Simulation summary

Q: What does r²SCAN give for BiCd2SbO6 (space group R3) (at 300 K)?
A: The cubic anharmonic force as a percentage of the harmonic force at classical thermal displacements is 16, the four-phonon scattering as a percentage of all scattering of heat-carrying phonons is 9 and the percentage of κ_lat carried by phonon coherences is 15.

Q: What does HSE06 with spin–orbit coupling give for CB electrons in Ba6O18W3Y2 (space group R-3m, rhombohedral)?
A: The 300 K Seebeck coefficient when doped to 1e+18 carriers per cubic centimeter is -711 μV/K, the 300 K Seebeck coefficient when doped to 1e+19 carriers per cubic centimeter is -513 μV/K, the 300 K Seebeck coefficient when doped to 1e+20 carriers per cubic centimeter is -314 μV/K and the 300 K Seebeck coefficient when doped to 1e+21 carriers per cubic centimeter is -114 μV/K.

Task: estimate the r2SCAN+rVV10 result for Au2BiCs4Sb (space group Amm2, orthorhombic) (for T = 300 K).
Answer: 50% thermal conductivity accumulation frequency at 100 nm grain size 19 1/cm and 90% thermal conductivity accumulation frequency at 100 nm grain size 61 1/cm

Q: What does r2SCAN+U give for AlO5Sr2V (space group Ima2, orthorhombic) (for T = 300 K)?
A: The median MFP of heat-carrying phonons is 48 nm, the median group speed of heat-conducting phonon modes is 3.5 km/s and the median lifetime of the phonons responsible for heat conduction is 12 ps.